Simulation summary

At the HSE06 level, the vacancy-phosphorus pair (V_O–P_Si) in α-quartz silica in P3221 (q = 0, S = 1/2, approximately C1 symmetry) shows a total spin population on the O atoms of 0.28 electrons, a total spin population on the P atoms of 0.28 electrons and a total spin population on the Si atoms of 0.43 electrons.